formula & space group & system & theory & result \\
\hline
TaS$_{2}$ & R$\bar{3}$m, #166 & - & r2SCAN & density of states within about 0.4 eV of the Fermi energy 0.461 states/eV per atom \\
BaSr3Pd & Pm-3m & - & r²SCAN-L & density of states within about 0.4 eV of the Fermi energy 0.864 states/eV per atom \\
FeAlGe & P4/nmm, #129 & - & PBEsol & density of states within about 0.4 eV of the Fermi energy 0.662 states/eV per atom \\
ZrVSe4 & P2/m & As substituting for Se (next to 1 V and 2 Zr), 6.25% As & rVV10 & density of states within about 0.4 eV of the Fermi energy 0.541 states/eV per atom; spin polarisation of the electronic states near the Fermi level 53.43 %; total magnetic moment per cell 3.595 Bohr magnetons; max. atomic spin moment m$_{s}$ 1.304 Bohr magnetons \\
Nb$_{8}$Al & Fmmm, #69 & neutral Nb-on-Al antisite, supercell size: 36 atoms & HSE06 & density of states within about 0.4 eV of the Fermi energy 0.915 states/eV per atom \\
ZrPtSe2Te2 & P-3m1 & Bi substituting for Pt, 1 in 4 & PBEsol & density of states within about 0.4 eV of the Fermi energy 0.355 states/eV per atom \\
Pt2Co2SiGe & P4mm & Ga substituting for Si, 1 in 4 & HSE03 & density of states within about 0.4 eV of the Fermi energy 0.214 states/eV per atom; spin polarisation of the electronic states near the Fermi level -34.03 %; total magnetic moment per cell 8.832 Bohr magnetons; max. atomic spin moment m$_{s}$ 1.656 Bohr magnetons \\
Rh$_{2}$Cu & P$\bar{3}$m1, #164 & - & r²SCAN+D3(BJ) & density of states within about 0.4 eV of the Fermi energy 1.133 states/eV per atom \\
Ag$_{2}$TcBr$_{6}$ & - & Mg substitutional on Ag in a sheet, 1-in-8 replacement & MS-B86bl & density of states within about 0.4 eV of the Fermi energy 0.821 states/eV per atom \\
Mo6CoAg & Pm-3 & In substituting for Ag, 1 in 4 & HSE06 & density of states within about 0.4 eV of the Fermi energy 0.487 states/eV per atom; spin polarisation of the electronic states near the Fermi level -1.97 %; max. atomic spin moment m$_{s}$ 2.404 Bohr magnetons \\
B2 CoAl & Pm-3m & Ir substituting for Al, 1 in 16 & HSE12s & density of states within about 0.4 eV of the Fermi energy 0.261 states/eV per atom \\
Ga$_{2}$AlN$_{2}$As & Pm, #6 & - & r²SCAN+D3(BJ)-ATM+SOC & density of states within about 0.4 eV of the Fermi energy 0.064 states/eV per atom \\